two-dimensional CuInP2S6 monolayer of the CuInP2S6 type, strain: -1% biaxial, structure: nonpolar, lattice: as in the polar phase by r²SCAN (remark: not checked against measurements) => E_rel (reference: polar phase) 274.38 meV per 10-atom cell
gaseous Si(OH)(OMe)2, name: hydroxodimethoxosilicon by ωB97X-D3(BJ) => shortest Si–O bond length (central atom to ligand) 1.639 angstrom, longest centre–ligand distance r_max(Si–O) 1.649 angstrom, smallest ∠(O–Si–O) 108 degrees, largest oxygen–silicon–oxygen bond angle 109 degrees
hexagonal Ag5Sr (P6/mmm), monocrystalline with (10-10) top facet, current flow in the plane of that facet and normal to [0001], zero surface specularity by r²SCAN + a Boltzmann size-effect model (remark: not checked against measurements; its bulk resistivity comes from a calculation that missed its lab check) => resistivity at 295 K for a film thickness of 5 nm 19.4 micro-ohm cm, resistivity at 295 K for a film thickness of 10 nm 15.2 micro-ohm cm, resistivity at 295 K for a film thickness of 20 nm 12.8 micro-ohm cm
wurtzite GaN with Mg on 8.33% of the cation sites and Si on 8.33% of the cation sites, (0001) film at 0% biaxial strain, one quasi-random Ga40Mg4Si4N48 cell by PBEsol (remark: not checked against measurements) => k_t^2 1.7 %
ferromagnetic Co(0001) slab with one N-for-Co substitution 1.9 Å below the surface, N does not stay on-site when relaxed by BEEF-vdW on rescaled rev-vdW-DF2 geometries (remark: the same calculation in rev-vdW-DF2 missed its lab check on pure metals) => substitution energy of N for Co (N referenced to gas-phase NH3 minus 3/2 H2, Co to ferromagnetic bulk Co) 3.06 eV, ΔE_seg (this site minus the equivalent site at 4.0 Å depth) 0.05 eV
otherwise H-covered 4H-SiC(0001) with bilayer steps, reaction SiHCl(g) → SiHCl* (addition to dangling bonds; the Si atom bridges the two sites) at two neighbouring atoms of a step's edge (bare C and bare C), 2.62 nm² cell by r²SCAN+rVV10 => TS bond distance Si-C, shorter of the two bonds formed in the reaction 1.86 angstrom, TS bond distance Si-C, longer of the two bonds formed in the reaction 2.72 angstrom, minimum possible magnitude of the imaginary frequency at the saddle point 69 1/cm
β-Si3N4(0001) with 6.0 NH2 and 6.0 NH per nm², reaction N-H* + MoF6 → N-MoF5* + HF (first ligand exchange), 1.50 nm² cell by r²SCAN+rVV10 (remark: this method missed its lab check on barriers; a lower path may exist; other bonds change too) => backward barrier from the adsorbed products 1.01 eV
gas-phase ligand exchange between TaCl5 and SiH(CH3)3 to form TaHCl4 and SiCl(CH3)3 by ωB97X-D3(BJ) => length of the newly formed Ta–H bond in the first product 1.73 angstrom, Mayer bond order of the first product's new tantalum–hydrogen bond 0.96, Ta Hirshfeld charge (first product) 0.58 e, Si-Cl bond length in the second product (bond formed by the reaction) 2.08 angstrom, Mayer bond order of the new Si-Cl bond in the second product 1.09, Hirshfeld charge at the Si center of the second product 0.39 e
aqueous cleavage of the Si-Si bond of Si(BH3⁻)(SiH3)(OH)-SiH3 (a cluster model of silicon with boron) by F⁻, with 3 extra water molecules treated explicitly, 1 mol L⁻¹ etchant, direct pathway involving no adduct by LC-ωPBE-D3(BJ)/SMD//B3LYP-D4 (remark: this method missed its lab check; continuum solvation is poor at so high a charge) => maximum Gibbs energy rise from the reactants or any minimum to a later transition state at 25 °C 104.4 kJ mol⁻¹, log10 of the pseudo-first-order Eyring rate constant per bond in s⁻¹ at 25 °C and 1 mol/L etchant -5.5
bare NiSi (010) substrate (Pnma axes, b < a, c), Br atom (in Br3Si; bonded to Si; one of 2 alike) of reacted SiBr4 (split into Br3Si (on Ni and Si) and Br (on Si)), 0.89 nm⁻² coverage by r²SCAN ΔSCF on r²SCAN+rVV10 geometries (remark: not checked against measurements; the thin slab distorts; the surface is metastable, as it has a lower form; other products may be lower) => BE(Br 3d5/2) + Φ(adsorbate-free surface) − BE(Br 3d5/2, Br bonded to Si in SiBr4 gas) -2.12 eV, Br 3d5/2 BE shift, initial-state part (adsorbate-free surface WF added, reference: Br bonded to Si in gas-phase SiBr4) -0.19 eV, final-state term of ΔBE(Br 3d5/2) vs. Br bonded to Si in gas-phase SiBr4, after adding the work function Φ of the adsorbate-free surface -1.93 eV
CH3CH on the Ru/Si-terminated CsCl-type RuSi(110) surface by rev-vdW-DF2 (remark: this method missed its lab check) => formation energy (reference species: CH4(g), H2(g)) 1.83 eV
wurtzite AlN in which Hf replaces 2.08% of the cations and C replaces 2.08% of the anions, zero stress, single Al47HfCN47 SQS, monodomain state by PBEsol (remark: not checked against measurements) => 33 component of the piezoelectric stress tensor e 1.83 C m⁻², 31 component of the piezoelectric stress tensor e -0.68 C m⁻², 15 component of the piezoelectric stress tensor e -0.32 C m⁻², e31,eff of a substrate-clamped thin film -1.26 C m⁻²
dried amorphous SiO2 surface exposing strained Si sites (free OH density 1.4 nm⁻²), reaction O-H* + PCl3 → O-PCl2* + HCl, cell footprint 1.45 nm², gas pressure set to 10 Pa by transition-state theory on optB88-vdW//r²SCAN+rVV10 (remark: r2SCAN+rVV10 missed its lab check on sticking probabilities; one patch of a glass that a learned potential made; the slab has a lower form; with estimated vibrations) => log10 k_fwd (k_fwd in s⁻¹, adsorbed reactant) at 250 °C -0.9
amorphous In-Zn-O with In:Zn = 1:1, In atom (bonded to 6 O; 3.85 Å from the defect) at interstitial H (charge -1; as a hydroxyl; nearest metals Zn at 2.3 Å, In at 2.5 Å, In at 2.6 Å, In at 2.8 Å and In at 2.8 Å) by LAK on r²SCAN geometries (remark: such values missed their lab check, which had only other elements; a learned potential made the glass; metals trap two of the electrons, and in HSE06 such forms are almost never as stable as charge +1; includes a lasting rearrangement of the glass) => quadrupole coupling constant C_Q of ¹¹⁵In 102 MHz
amorphous Al2O3 bearing 7.2 OH groups per square nanometer, surface O atom (bonded to 2 Al, and to Hf of the adsorbate; 1.3 Å below the adsorbate-free surface's top heavy atom) beside the adsorbed product of the step O-H* + HfCl4 → O-HfCl3* + HCl, 0.90 nm⁻² coverage by r²SCAN+rVV10 (remark: one small patch, and a learned potential made the glass; the surface is metastable, as it has a lower form; the product may have lower forms) => d_min(O–Al) 1.83 angstrom, longest O–Al bond length 1.90 angstrom, substrate–adsorbate bond distance d(O–Hf) 2.03 angstrom
gas-phase reaction GaCl2(NC4H8) → GaCl2 + NC4H8, NC4H8: pyrrolidino by PBE0-D3(BJ) (remark: not checked against measurements) => bond dissociation energy at 298 K (as an enthalpy) 285.6 kJ mol⁻¹, molar reaction entropy Δ_rS_m at 298 K and 1 bar 182 J/(mol K)
elementary step CH3N(CH)CH2CN(CH3)CH3* + O* → CH3N(C)CH2CN(CH3)CH3* + OH* on Ni(111) by optB88-vdW//rev-vdW-DF2 (remark: the same calculation in rev-vdW-DF2 missed its lab check; a lower path, on which other bonds change too, may exist) => activation energy relative to the separately adsorbed reactants 1.15 eV
near-interface N dangling bond back-bonded to two Al and one Ga for Si3N4 on polar Al0.25Ga0.75N faces, within the Al0.25Ga0.75N layer, 1.0 Å from interface 2, where its N-polar (000-1) surface meets Si3N4, E_F at the Al0.25Ga0.75N VB edge, molecular H2 reference state by HISS (remark: one site in one model; not checked against measurements) => formation energy in charge state 0, referenced to the H-passivated site 2.60 eV, formation energy in charge state -1, referenced to the H-passivated site 4.50 eV
C54 TiSi2(001) under a thin melt-quenched SiO2 layer deposited with about 4 extra O atoms per nm², layer of 42 atoms per nm², mean of 2 samples, 157 Å² surface cell, with a the shortest axis and c the longest by r²SCAN (remark: a learned potential made the layer; the bare face reconstructs in this cell) => mean Si-O nearest-neighbour distance for bonds between added atoms and the substrate 1.73 angstrom, mean Ti-O nearest-neighbour distance for bonds between added atoms and the substrate 2.08 angstrom
adsorbed CCOH on Ru(10-11) by r²SCAN+rVV10//rev-vdW-DF2 (remark: the same calculation in rev-vdW-DF2 missed its lab check) => reaction energy to form it from the gases CH4, H2O and H2 2.26 eV
β-Ga2O3 (C2/m), oxygen vacancy defect paired with a nitrogen-for-oxygen substitution, most stable geometry for each charge state by HSE06 (remark: not checked against measurements) => charge-state -1 relaxation volume, Fermi level pinned to the valence band edge 1.0 Å3, relaxation volume ΔV_rel of the -1 charge state, Fermi energy at the conduction band edge -6.4 Å3, dΔE_f/dε for (001) in-plane biaxial strain (positive in tension), q = -1, ε_F = 0 at the VBM 22 meV/%, first derivative of the defect formation energy with respect to tensile strain, [100] uniaxial stress, q = -1, Fermi level pinned at the top of the valence band -70 meV/%
I in place of one Si atom in the top plane of the Si-terminated MnP-type RhSi(011) surface, cell edges b₀ < a₀ < c₀, I sits off the site in the optimized structure by r²SCAN+rVV10 on rescaled rev-vdW-DF2 geometries (remark: the same calculation in rev-vdW-DF2 missed its lab check on pure metals; reference state: a whole plane shifted sideways, so it may depend on the slab's size) => ΔE_seg (this site minus the equivalent site at 4.2 Å depth) -3.53 eV
amorphous HfO2 surface bearing 6.7 OH groups per nm², reaction O-H* + RuCpEt(CO)2 → O-Ru(C5H5)(CO)2* + C2H6 (RuCpEt(CO)2 = dicarbonyl(cyclopentadienyl)(ethyl)ruthenium), cell footprint 1.19 nm², gas pressure set to 10 Pa by transition-state theory on rev-vdW-DF2//r²SCAN+rVV10 (remark: this method missed its lab check on sticking probabilities; one patch of a glass that a learned potential made; with estimated vibrations) => log10 k_fwd (k_fwd in s⁻¹, adsorbed reactant) at 250 °C -2.3
SiGe etching by aqueous OH⁻ plus N(CH3)4⁺ (cluster SiH2(GeH3)-GeH3, Si-Ge bond broken), associative route in 1 M pre-associated etchant with 3 extra explicit solvent waters by r²SCAN-D4/SMD//B3LYP-D4 (remark: this method missed its lab check; a structure keeps a stray imaginary mode; the vibrations don't confirm a saddle) => Gibbs free energy of the first transition state (Si-O bond formation) relative to the separated reactants at 25 °C 50.0 kJ mol⁻¹
LiF(100), reaction Li(NMe3)* + F* → Li vacancy + LiF(NMe3)(g) at a top Li atom (originally bonded to 5 F), 1.18 nm² cell by rev-vdW-DF2//r²SCAN+rVV10 (remark: not checked against measurements) => E_des of the etch product 3.44 eV
Hf2Si2O5N2 in the amorphous state, reaction Hf-N + NH3 → Hf-NH2 + H-N of one molecule with one Hf-N bond, for cleavage of one representative 2 Å bond between the attacked Hf, bound to 5 O and 1 N, and the leaving N, bridging 2 Si and 1 Hf at 100° and 139° to the bond by r²SCAN+rVV10 (remark: barely checked against measurements; a learned potential made the glass; other bonds change too; probably about 0.2 eV too low, to judge by coupled cluster on molecules; the search is unsure in glasses with a metal; the attacked bond doesn't fully break; a higher saddle may lie on the way) => reaction barrier measured from the free molecule and the empty glass 1.68 eV
antipolar Pbca-HfO2 with 3.12% of the host cations replaced by strontium and 1.56% of the oxygen sites left vacant to compensate, -1% biaxial strain relative to the polar phase's (001) plane, lowest-energy orientation for this phase, one Hf31SrO63 SQS cell by r²SCAN+rVV10 (remark: not checked against measurements) => pseudocubic short-axis length 4.972 angstrom, pseudocubic lattice parameter b_pc, with a_pc ≤ b_pc ≤ c_pc 5.097 angstrom, longest edge of the pseudocubic cell 5.191 angstrom
the gas-phase dissociative ionization e⁻ + GeH2(AsH3) → GeH(AsH3)⁺ + H + 2 e⁻ by CCSD(T)//ωB97X-D3(BJ) (remark: not checked against measurements) => thermochemical threshold at 0 K 9.69 eV
2×1-reconstructed Si(100) slab with both atoms of every dimer singly F-terminated, O atom (in OH; bonded to H, and to Si of the surface; accepting an H bond from O) of reacted H2O2 (split into 2 × OH (on Si)), 0.85 nm⁻² coverage by PBEsol ΔSCF on r²SCAN+rVV10 geometries (remark: not checked against measurements; other products may be lower) => O 1s core-level shift with respect to O bound to H and another O in gaseous H2O2 -1.78 eV
gas-phase DEA reaction WCl2(OH) + e⁻ → WCl(OH) + Cl⁻ by B2GP-PLYP-D3(BJ)//ωB97X-D3(BJ) (remark: not checked against measurements; a ground state's spin is unsure) => thermochemical threshold at 0 K 0.72 eV
elementary step RhCl(PF3)2* + Zn* → Rh(PF3)2* + ZnCl* on Rh(111) by RPBE//rev-vdW-DF2 (remark: this method puts whole depositions too far uphill) => reaction energy relative to isolated adsorbed species, without coadsorbate interactions -0.56 eV
gas-phase reaction In(NMe2)2(OiPr) → In(NMe2)(OiPr) + NMe2 by ωB97M(2)//PBE0-D3(BJ) (remark: not checked against measurements) => bond dissociation energy at 298 K (as an enthalpy) 233.9 kJ mol⁻¹